First-principles data

With TASK, we obtain for near-interfacial V_O in an amorphous Al2O3/InGa3Zn2O8 bilayer, both layers amorphous (4.0 Å deep in the a-InGa3Zn2O8 layer measured from interface 1, bonded to 2 Ga and 1 In) (remark: one site in one model; shallow levels aren't counted; a nearby site is lower; a lower state of another sort isn't counted; a lower structure may be missing) a stable charge state at the a-InGa3Zn2O8 VBM of 2 e and a q(E_F = E_CBM), a-InGa3Zn2O8 of 0.00 e.